First-principles data

LiLu2Ir in Fm-3m was studied in r2SCAN, where its magnetic moment equals 0.00 μB per atom.
Within rev-vdW-DF2, Ge2TeSe in Cm is found to have a magnetic moment of 0.00 μB per atom.
Within r2SCAN, Ag2TlY in Fm-3m, no. 225 is found to have a magnetic moment of 0.00 μB per atom.
Within HSE06, AlO6Sn2Ta in P-31c, no. 163 is found to have a magnetic moment of 0.00 μB per atom.
Within r²SCAN+D4, Hg2(OH)F3·H2O in Pm, no. 6 is found to have a magnetic moment of 0.00 μB per atom.
CeLiP2Pd2 in P-3m1, no. 164 was studied in r2SCAN, where its magnetic moment equals 0.00 μB per atom.
Within r²SCAN+rVV10, IrICl2 in Cmcm is found to have a magnetic moment of 0.00 μB per atom.
Within r2SCAN, H2Nb2P in P-3m1, no. 164 is found to have a magnetic moment of 0.00 μB per atom.